Calculated properties

ScB3N4 in P-4m2; HSE06 hybrid DFT; frequency of the lowest Γ-point optical mode (negative values denote imaginary frequencies) 49.75 cm-1
Ba2Au2SnSbGe4 in Amm2; GGA-PBEsol; frequency of the lowest Γ-point optical mode (negative values denote imaginary frequencies) 51.56 cm-1
stannic bromide in P-43m; r2SCAN+D3(BJ); frequency of the lowest Γ-point optical mode (negative values denote imaginary frequencies) 51.12 cm-1
WTi3C4 in Pmm2; GGA-PBEsol; frequency of the lowest Γ-point optical mode (negative values denote imaginary frequencies) -51.39 cm-1
rock-salt chromium monocarbide, +0.8% biaxial strain in the (110) plane; GGA-PBEsol; frequency of the lowest Γ-point optical mode (negative values denote imaginary frequencies) 461.8 cm-1
SnGe3 in I-42d; r2SCAN meta-GGA; frequency of the lowest Γ-point optical mode (negative values denote imaginary frequencies) 66.22 cm-1
LaNi2Al3 in P6/mmm; GGA-PBEsol; frequency of the lowest Γ-point optical mode (negative values denote imaginary frequencies) 115.8 cm-1; phonon contribution to the basal-plane electrical resistivity at 300 K 31.78 micro-ohm cm; c-axis resistivity due to electron-phonon scattering at 300 K 20.31 micro-ohm cm; EPC constant λ 0.580; electron mean free path λ (300 K) 5.150 nm
YRhIn2 in Cmcm, -0.8% biaxial strain in the (100) plane; CHGNet 0.3.0 (machine-learned potential); frequency of the lowest Γ-point optical mode (negative values denote imaginary frequencies) 43.48 cm-1
Zr2Tl in I4/mmm; HISS; frequency of the lowest Γ-point optical mode (negative values denote imaginary frequencies) 118.6 cm-1
W3Ta8Mo in Immm; PET-OMAD-S (machine-learned potential); frequency of the lowest Γ-point optical mode (negative values denote imaginary frequencies) 82.32 cm-1
Cs2KI3 in P-3m1; r2SCAN meta-GGA; frequency of the lowest Γ-point optical mode (negative values denote imaginary frequencies) 34.84 cm-1
CdGaSbTe in R3m, +0.75% biaxial strain in the (0001) plane; r2SCAN meta-GGA; frequency of the lowest Γ-point optical mode (negative values denote imaginary frequencies) 35.89 cm-1
BaSi6N8O in Imm2, at 6 GPa; GGA-PBEsol; frequency of the lowest Γ-point optical mode (negative values denote imaginary frequencies) 61.89 cm-1; average ε∞ 4.300; n_avg (long-wavelength limit, mean over directions) 2.074
RbKHgP in P63mc; r2SCAN meta-GGA; frequency of the lowest Γ-point optical mode (negative values denote imaginary frequencies) -34.83 cm-1
VRh3 in Pm-3m, +2.4% uniaxial strain along [001], other dimensions held; HISS; frequency of the lowest Γ-point optical mode (negative values denote imaginary frequencies) 104.2 cm-1
ScHf2N2 in Immm; GGA-PBEsol; frequency of the lowest Γ-point optical mode (negative values denote imaginary frequencies) 148.5 cm-1; EPC constant λ 0.479; electron mean free path λ (300 K) 5.442 nm